{"compound": "GaAlBSb3", "space_group": "Imm2", "method": "r2SCAN", "formation energy from the elements [eV per atom]": 0.09}
{"compound": "MgMoPt6", "space_group": "P4/mmm", "method": "TPSS", "remark": "doubtful: it includes the strain energy of another functional's geometry", "formation energy from the elements [eV per atom]": -0.44}
{"compound": "BeZn3S4", "space_group": "P3m1", "method": "r2SCAN", "formation energy from the elements [eV per atom]": -1.02}
{"compound": "LiAgAl2Te4", "space_group": "I-4", "method": "PBEsol", "formation energy from the elements [eV per atom]": -0.48}
{"compound": "Hf3Sb2", "space_group": "R-3m", "method": "r2SCAN", "formation energy from the elements [eV per atom]": -0.39}
{"compound": "NaCP", "space_group": "Cc", "method": "r2SCAN", "formation energy from the elements [eV per atom]": 0.54}
{"compound": "Ba4Sr6PdPt", "space_group": "C2/m", "method": "WC", "formation energy from the elements [eV per atom]": -0.23}
{"compound": "Ga4Sn2TeS", "space_group": "I-4", "method": "WC", "remark": "doubtful: it includes the strain energy of another functional's geometry", "formation energy from the elements [eV per atom]": -0.16}